* layered perovskite Sr2RuO4 in I4/mmm: r²SCAN (remark: the magnetic order is undecided) maximum atomic magnetic moment μ_max 1.09 μB, magnetisation μ0M 0.24 T, absolute spin polarisation at the Fermi level 99 %, energy change from FM to the most stable non-FM ordering 2 meV per magnetic atom
* Mn2Pt2AlSi in P21/m: r²SCAN (remark: the magnetic order is undecided) maximum atomic magnetic moment μ_max 3.97 μB, magnetisation μ0M 1.04 T, absolute spin polarisation at the Fermi level 25 %, energy change from FM to the most stable non-FM ordering 3 meV per magnetic atom